When a neutral indium-on-hafnium antisite defect in HfMn4In (F-43m, No. 216) (periodic cell with 24 atoms) is calculated with r2SCAN, the electronic density of states near the Fermi level (within about 0.4 eV) is 0.601 states/eV per atom, the degree of spin polarisation around E_F is -13.06 % and the maximum spin magnetic moment on a single atom is 3.734 μB. When a neutral interstitial oxygen atom in K2SrThSe4 (P2/m, No. 10) (periodic cell with 32 atoms) is calculated with HSE06, the largest host-atom relaxation distance is 0.484 Å. We ran LAK on phosphorus at the selenium position in Pd3Tl2Se2 (R-3m, No. 166) (substituted fraction x = 1/8) (remark: doubtful: it includes the strain energy of another functional's geometry) and found that its substitutional energy is 0.75 eV. When Sc5SiS4 (I4/m, No. 87) is calculated with SCAN (remark: doubtful: it includes the strain energy of another functional's geometry), the ΔE_f is -1.89 eV atom⁻¹. We ran HSE06 on a neutral vacancy on the iridium sublattice (site 3 of 3) in Ir3NiSi2 (P-4m2, No. 115) (periodic cell with 24 atoms) and found that its electronic density of states near the Fermi level (within about 0.4 eV) is 0.428 states/eV per atom. We ran r2SCAN on Hf2Ta2C3N (Pmmm, No. 47) and found that its a-axis lattice constant is 3.219 Å, its unit cell dimension b is 4.482 Å and its cell parameter along the c axis is 6.441 Å. We ran r²SCAN+SOC on a rhombohedral NdOF(0001) slab (R-3m, No. 166) (6.5 Å thick) and found that its EA is 3.38 eV. We ran PET-OMat-S (machine-learned potential) on Cu2SnS3 (Imm2, No. 44) and found that its G_VRH is 26.00 GPa, its Young's modulus (Voigt–Reuss–Hill average) is 68.83 GPa, its Poisson's ratio (Hill) is 0.324, its speed of sound (longitudinal, polycrystalline) is 4.643 km/s, its speed of sound (shear waves, polycrystal) is 2.370 km/s and its θ_D from elastic constants is 289.1 K. When Cu2SnS3 (high-temperature cubic, F-43m) is measured, the longitudinal speed of sound is 4.95 km/s (polycrystal, ultrasonic). When Cu2SnS3 (phase not stated) is measured, the Debye temperature is 214 K. We ran PBEsol on Y3Ge2Si2 (P-1, No. 2) and found that its electronic density of states near the Fermi level (within about 0.4 eV) is 0.411 states/eV per atom. We ran r2SCAN on molybdenum at the zinc position in LiNbO3-type ZnTiO3 (R3c, No. 161) (substituted fraction x = 1/8) (remark: doubtful: differences from other cells or methods may come from unequal k-meshes, smearings or other settings) and found that its maximum spin magnetic moment on a single atom is 1.445 μB. When HfZrPtTe6 (P3m1) is calculated with r2SCAN, the electronic density of states near the Fermi level (within about 0.4 eV) is 0.235 states/eV per atom. We ran r2SCAN on chlorine at the sulfur position (site 2 of 3) in a sheet of Sn5S6Se4 (substituted fraction x = 1/12) and found that its computed width of the largest electronic gap close to E_F is 1.232 eV and its computed highest occupied to lowest unoccupied eigenvalue gap is 0.000 eV. We ran HSE06 on LaNi4Si2 (I4/mcm, No. 140) and found that its computed E_g is 0.00 eV. When Mn substituting for V (site 2 of 2) in Ta3NbV2C6 (P3m1) (1 in 8) is calculated with MACE-MPA-0 (machine-learned potential), the substitutional energy is 1.85 eV. When P substituting for Se (next to 3 Cd and 1 Mg) in MgCd5S2Se4 (R3) (1 in 8) is calculated with vdW-DF2 (remark: doubtful: it includes the strain energy of another functional's geometry), the substitutional energy is 2.11 eV. When Sn substituting for Al in ZrNb2Al (P4/mmm) (1 in 8) is calculated with PBEsol, the electronic density of states near the Fermi level (within about 0.4 eV) is 0.928 states/eV per atom. When NaCrSe2 (P-3m1, No. 164) is calculated with r2SCAN, the a-axis lattice constant is 3.749 Å and the cell parameter along the c axis is 6.837 Å. We ran HSE06 on NaLi2LaP2 (P-3m1, No. 164) and found that its computed direct band gap is 1.722 eV. When the (101) surface of TaPd5Al4 (P4/mmm) (8.7 Å film) is calculated with r2SCAN, the average nearest-neighbor distance is 2.566 Å, the geometric slab thickness excluding atomic radii is 8.433 Å and the minimum interatomic distance is 2.520 Å. When PbAl2SnO6 (Amm2, No. 38) is calculated with r2SCAN, the volume is 11.3 Å³ per atom. We ran PBEsol on a Hf2Te3(010) slab (P2_1/m, No. 11) (9.7 Å thick) and found that its electronic density of states near the Fermi level (within about 0.2 eV) is 0.415 states/eV per atom. We ran PBEsol on a neutral gold-on-rhodium antisite defect in La2Rh2Au (Cmmm, No. 65) (periodic cell with 25 atoms) and found that its electronic density of states near the Fermi level (within about 0.4 eV) is 0.630 states/eV per atom. When RaFAt (P4/nmm, No. 129) is calculated with r²SCANh, the computed width of the largest electronic gap close to E_F is 4.306 eV and the computed highest occupied to lowest unoccupied eigenvalue gap is 4.306 eV. When a neutral vacancy on the cesium sublattice (site 1 of 2) in CsNiF3 (R3m, No. 160) (periodic cell with 30 atoms) is calculated with r²SCAN+rVV10 (remark: doubtful: the moment doesn't fit the electron count, so bands are partly filled on this k-mesh), the computed width of the largest electronic gap close to E_F is 2.725 eV and the computed highest occupied to lowest unoccupied eigenvalue gap is 0.000 eV.